Computed values

Within LDA, Pca2₁ Hf₀.₅Zr₀.₅O₂ with 9.38% Ba on cation sites, compensated by vacancies on 4.69% of O sites (σ = 0, single SQS configuration, Zr₁₅Hf₁₄Ba₃O₆₁) (remark: not checked against measurements; a more distorted form of the stress-free polar phase is lower) is found to have a bulk modulus (Voigt–Reuss–Hill average) of 188 GPa and a Hill-averaged shear modulus of 73 GPa.
Pca21-phase HfO₂ in which Zr fills adjacent cation planes normal to b in turn, on 25% of the cation sites (fully relaxed Hf₂₄Zr₈O₆₄ supercell) was studied in HSE06 (remark: not checked against measurements), where its bulk modulus (Voigt–Reuss–Hill average) equals 219 GPa and its Hill-averaged shear modulus equals 117 GPa.
monoclinic (P21/c) Hf0.5Zr0.5O2 with Sc on 18.8% of the cation sites and compensating vacancies on 4.69% of the O sites (stress-free, one quasi-random Hf13Zr13Sc6O61 cell) was studied in r2SCAN+rVV10 (remark: not checked against measurements), where its bulk modulus (Voigt–Reuss–Hill average) equals 194 GPa and its Hill-averaged shear modulus equals 89 GPa.
Within r2SCAN, Pca2₁ HfO₂ with In on 12.5% and Nb on 12.5% of the cation sites (σ = 0, single SQS configuration, Hf₂₄In₄Nb₄O₆₄) (remark: not checked against measurements) is found to have a bulk modulus (Voigt–Reuss–Hill average) of 188 GPa and a Hill-averaged shear modulus of 105 GPa.
polar o-phase (Pca21) HfO₂ containing uncompensated O vacancies at a site concentration of 6.25% (fully relaxed Hf₃₂O₆₀ supercell) was studied in LDA (remark: not checked against measurements), where its bulk modulus (Voigt–Reuss–Hill average) equals 207 GPa and its Hill-averaged shear modulus equals 113 GPa.
Within r2SCAN+rVV10, t-phase HfO₂ (space group P42/nmc) with 6.25 cation% Te (σ = 0, single SQS configuration, Hf₃₀Te₂O₆₄) (remark: not checked against measurements; the tetragonal cell is distorted, and is tetragonal only on average) is found to have a bulk modulus (Voigt–Reuss–Hill average) of 210 GPa and a Hill-averaged shear modulus of 64 GPa.
Within r2SCAN+rVV10, monoclinic (P21/c) HfO2 with Al on 12.5% of the cation sites and compensating vacancies on 3.12% of the O sites, with the dopants clustered on neighbouring sites (stress-free, Hf28Al4O62 cell) (remark: not checked against measurements) is found to have a bulk modulus (Voigt–Reuss–Hill average) of 197 GPa and a Hill-averaged shear modulus of 92 GPa.
Within HSE06, cation–anion codoped Pca2₁ HfO₂ (Sc on 12.5% of cation sites, F on 6.25% of anion sites) (σ = 0, single SQS configuration, Hf₂₈Sc₄O₆₀F₄) (remark: not checked against measurements) is found to have a bulk modulus (Voigt–Reuss–Hill average) of 207 GPa and a Hill-averaged shear modulus of 111 GPa.
polar orthorhombic (Pca21) Hf0.75Zr0.25O2 with uncompensated vacancies on 3.12% of the O sites (stress-free, one quasi-random Hf24Zr8O62 cell) was studied in r2SCAN+rVV10 (remark: not checked against measurements), where its bulk modulus (Voigt–Reuss–Hill average) equals 216 GPa and its Hill-averaged shear modulus equals 114 GPa.
Pca2₁ ZrO₂ with 18.8% Al on cation sites, compensated by vacancies on 4.69% of O sites (σ = 0, single SQS configuration, Zr₂₆Al₆O₆₁) was studied in HSE06 (remark: not checked against measurements; the polar phase is strongly distorted), where its bulk modulus (Voigt–Reuss–Hill average) equals 175 GPa and its Hill-averaged shear modulus equals 70 GPa.
Within LDA, polar orthorhombic (Pca2_1) HfO₂, Y on 6.25% of cation sites, compensating O vacancies on 1.56% of O sites, uncompensated O vacancies on 1.56% of O sites (σ = 0, single SQS configuration, Hf₃₀Y₂O₆₂) (remark: not checked against measurements) is found to have a bulk modulus (Voigt–Reuss–Hill average) of 226 GPa and a Hill-averaged shear modulus of 107 GPa.
tetragonal (P42/nmc) ZrO₂ doped with Mo on 12.5% of the cation sites and charge-compensating vacancies on 6.25% of the cation sites (σ = 0, single SQS configuration, Zr₂₆Mo₄O₆₄) was studied in r2SCAN+rVV10 (remark: not checked against measurements; the tetragonal cell is distorted, and is tetragonal only on average), where its bulk modulus (Voigt–Reuss–Hill average) equals 168 GPa and its Hill-averaged shear modulus equals 52 GPa.